[r2SCAN meta-GGA] AsHgNaO4 (Cmcm): average Bader charge of Na = 0.90 e, average Bader charge of Hg = 1.09 e, average Bader charge of As = 2.79 e, average Bader charge of O = -1.19 e
[r²SCAN+rVV10] Tl5PS4Cl2 (Amm2): average Bader charge of Tl = 0.65 e, average Bader charge of P = 1.55 e, average Bader charge of S = -0.84 e, average Bader charge of Cl = -0.71 e
[r2SCAN meta-GGA] Ca4PdAu2 (R-3m): average Bader charge of Ca = 1.33 e, average Bader charge of Pd = -1.42 e, average Bader charge of Au = -1.95 e
[r2SCAN meta-GGA] F2N4NbSr5 (Amm2): average Bader charge of Sr = 1.44 e, average Bader charge of Nb = 2.24 e, average Bader charge of N = -1.82 e